DFT results

1. IrAg₃O₄ (P4₁22): r2SCAN effective hole mass parallel to the ab plane 30 m₀, hole mass parallel to the c-axis 2.6 m₀